DFT results

Calculations on Nb3AsP2 (space group C2) (+1.6% biaxial strain in the (100) plane) with r²SCAN yield an E(ε) − E(0) of 8.910 meV atom⁻¹ and an average in-plane normal stress (+ tensile, − compressive) of 5.350 GPa.

With PBEsol, we obtain for ordered GaP₀.₂₅As₀.₇₅ (space group Pc) (+3% biaxial strain in the (010) plane, other dimensions held) an E(ε) − E(0) of 20.06 meV atom⁻¹ and an average in-plane normal stress (+ tensile, − compressive) of 4.714 GPa.